Simulation summary

| Formula | Symmetry | Functional | Alloy formation enthalpy from the R-3m parent compounds Hf<sub>3</sub>Sn<sub>3</sub>N<sub>8</sub> and Zr<sub>3</sub>Sn<sub>3</sub>N<sub>8</sub> [meV per atom] |
|---|---|---|---|
| Hf<sub>2</sub>ZrSn<sub>3</sub>N<sub>8</sub> | C2/m | GGA-PBE | 1.340 |